Simulation summary

r²SCAN+rVV10 gives SbSiTe3 [R-3] a volume of 32 Å³/atom. r2SCAN meta-GGA predicts that LiMgCoNiGe$_{2}$ [Pmm2] has a volume of 15 Å³/atom. r²SCAN+D4 gives Ge2SeS [P21/m] a volume of 23 Å³/atom. r2SCAN meta-GGA predicts that delafossite-type CuNbN$_{2}$ has a volume of 12 Å³/atom.